| compound | space group | theory | bulk modulus B [GPa] |
|---|---|---|---|
| MgHg2CdSe4 | I-42m | r2SCAN+rVV10 | 52 |
| PtGeSb | P2/m | DFT (r2SCAN) | 115 |
| ThHfNb2C4 | P2/m | DFT (r2SCAN) | 238 |
| Sr2MnGaO5 | Ima2 | DFT (r2SCAN) | 127 |
| BaPt5Si2 | Immm | DFT (r2SCAN) | 135 |
| Be2Ge2As3P | C2 | r2SCAN+rVV10 | 82 |
| Y16NiW7O48 | P1 | DFT (r2SCAN) | 147 |
| LiCrTi2N4 | Imma | DFT (r2SCAN) | 228 |
| Sc3Ir | Pnma | DFT (r2SCAN) | 85 |
| Mg3Ir3Si8 | F-43m | DFT (r2SCAN) | 139 |
| HfNiRh2 | P4/mmm | DFT (r2SCAN) | 215 |
| LaNi2In2 | C2/m | DFT-PBEsol | 87 |
| V2RuPt | I4/mmm | DFT (r2SCAN) | 234 |
| La5V3O7S6 | Pmmn | DFT (r2SCAN) | 110 |
| Ba2Ti6O13 | C2/m | DFT (r2SCAN) | 142 |
| Sb3TeS2 | P-3m1 | r2SCAN+D4 | 33 |
| Cu8Au | I4/mmm | DFT (r2SCAN) | 163 |
| Cu8Cd4Sn3RuTe8Se8 | Imm2 | r2SCAN+rVV10 | 59 |
| GdB2O4(OH) | P21/c | DFT (r2SCAN) | 170 |
| Y2ZrN3 | Immm | DFT (r2SCAN) | 199 |
| DySe | Fm-3m | DFT (r2SCAN) | 89 |
| ZrNiAl | P-62m | DFT (r2SCAN) | 148 |
| LaRuIn5 | P4/mmm | DFT (r2SCAN) | 74 |
| Y4Al3Si | Imm2 | DFT (r2SCAN) | 72 |